1. dissociation of adsorbed BHOC(CF3)(CHC(CF3)(O)) into adsorbed BOC(CF3)(CHC(CF3)(O)) and an adsorbed H atom on the (111) surface of Rh: RPBE//rev-vdW-DF2 activation barrier relative to the adsorbed reactant 0.02 eV